| compound | case | method | remark | result |
|---|---|---|---|---|
| Pca2_1 Hf0.5Zr0.5O2 (101) slab in vacuum (8 cation layers) | c as the polar axis, Hf layers alternating with Zr layers, each surface carrying 1 adsorbed HCl per 37 Å² | r²SCAN+rVV10 | not checked against measurements; it may have no barrier to the lower form; only metastable | interlayer separation Δz between cation planes 7 and 8 (plane 1 at the positive polar surface) 1.697 angstrom |
| free-standing ZrO2 slab (parent phase: cubic Fm-3m, orientation: (110), cation layers: 8) | H2O uptake: 3 per 36 Å² per face | r²SCAN+rVV10 | not checked against measurements; the film left that phase as it relaxed, and what it became depends on the search; some molecules are loosely bound and turn easily; sensitive to the arrangement of H | interlayer spacing between cation layers 7 and 8 (numbered from the surface with the higher vacuum level) 1.667 angstrom |